Calculated properties

Within PBE+D3(BJ), δ-GaSe (P63mc) (+4.5% biaxial strain in the (0001) plane, other dimensions held) is found to have a strain-induced change in total energy of 31.49 meV/atom and a half-trace of the in-plane stress tensor (compression negative) of 4.292 GPa. Within PBEsol, Zr5Ge3 (P63/mcm) (+3% strain along the [0001] axis, no transverse cell relaxation) is found to have a DOS within ~0.4 eV of EF of 0.569 states/eV per atom and an axial stress under uniaxial loading (tensile positive) of 6.792 GPa. Within rev-vdW-DF2, InB2N3 (Cmcm) (P = 4 GPa) is found to have a V/N of 10 Å³ per atom. Within PBE, HfZr3O8 (P-4m2) (+1.5% biaxial strain in the (100) plane) is found to have a V/N of 12 Å³ per atom. Within LAK, PdPtS2 (Pmm2) (remark: doubtful: the gap is so narrow that the bands may be inverted) is found to have a hole effective mass (harmonic mean over directions) of 0.672 m0. Within PBEsol, Fe3TeO6 (R3) is found to have a V/N of 11 Å³ per atom. A freestanding sheet of VPd5Br2 was studied in r2SCAN, where its WF equals 5.1 eV. Within MS2, a freestanding sheet of Zr2Se3S (biaxial strain ε∥ = +3%) is found to have a hole effective mass (harmonic mean over directions) of 0.234 m0, a strain-induced change in total energy of 17.02 meV/atom and an average in-plane stress (tensile positive) of 2.252 N/m. Within LDA, Mn2SeTe (C222) is found to have a hole effective mass (harmonic mean over directions) of 1.258 m0 and a largest atomic spin magnetic moment of 4.404 μ_B. Mg2GaAl3O8 (C2/m) ((100) in-plane biaxial strain of -0.8%) was studied in PBE, where its unit-cell parameter a equals 10.03 Å, its length of lattice vector b equals 5.711 Å, its cell length c equals 5.795 Å, its mass per unit volume equals 3.994 g/cm^3, its mean NN distance equals 1.862 Å and its shortest Ga–neighbor distance in the first coordination shell equals 1.974 Å. Within r2SCAN, HfZrTi2N4 (Cmmm) is found to have a V/N of 11 Å³ per atom. A freestanding sheet of germanium monophosphide (biaxial strain ε∥ = -1.2%) was studied in PBEsol (remark: doubtful), where its electron effective mass m* equals 0.27 m0. MgZnO2 (P4/mmm) ((001) in-plane biaxial strain of -3%) was studied in LDA+U (remark: without LO-TO splitting), where its highest-frequency Γ mode without LO–TO splitting equals 501 cm⁻¹. ScGaAlN3 (Imm2) was studied in PET-MAD-S 1.6+D3(BJ) (machine-learned potential), where its V/N equals 10 Å³ per atom. Within PBE, CoZnTe2 (P3m1) ((11-20) in-plane biaxial strain of -1.5%) is found to have a relative change in the (11-20) interplanar spacing of 1.359 %. lonsdaleite-type elemental tin ((11-20) in-plane biaxial strain of -2%) was studied in PBE, where its DOS within ~0.2 eV of EF equals 0.056 states/eV per atom, its strain-induced change in total energy equals 7.269 meV/atom and its half-trace of the in-plane stress tensor (compression negative) equals -1.577 GPa.